Simulation summary

| Compound | Space group | Theory | ΔE_mix vs. P4mm BaTeSe2 and P4mm BaTeS2 [meV atom⁻¹] |
|---|---|---|---|
| ordered BaTeSe0.5S1.5 | Amm2, No. 38 | PET-MAD-S 1.6 (machine-learned potential) | 6.008 |